{"formula": "wurtzite Al0.67Sc0.33N alloyed with Y at 16.7% of the cation sites", "case": "(0001) film, ε_xx = ε_yy = +1%, single SQS cell (Al24Sc16Y8N48)", "xc": "r²SCAN+rVV10", "mean Z*_⊥(Al), perpendicular to c [e]": 2.70, "Z*_33(Al), mean, with axis 3 along c [e]": 2.75, "mean Z*_⊥(Sc), perpendicular to c [e]": 3.02, "Z*_33(Sc), mean, with axis 3 along c [e]": 3.35, "mean Z*_⊥(Y), perpendicular to c [e]": 3.20, "Z*_33(Y), mean, with axis 3 along c [e]": 3.46}